DFT results

- monoclinic Sn2Si3Ge (No. 8): GGA-PBE formation energy referenced to the C2/m phases of SnSi2 and SnGe2 8.787 meV per atom